DD-r2SCANH predicts that orthorhombic Br3CaK (Cmcm, No. 63) (-2.25% isotropic strain within the (001) plane) has a theoretical VBM–CBM gap of 7.44 eV.
r2SCAN+D3(BJ) gives monoclinic BiBrS (P2_1/m, No. 11) a theoretical VBM–CBM gap of 1.70 eV. Experimentally, BiBrS (Pnma) has an optical gap of 1.96 eV (optical absorption).
DFT-HSE06 gives CaHOBr (P63mc) a theoretical VBM–CBM gap of 5.68 eV.
DFT-HSE06 predicts that tetragonal Cu2HfS4Zn (I-42m, No. 121) (-0.8% isotropic strain within the (001) plane) has a theoretical VBM–CBM gap of 2.42 eV.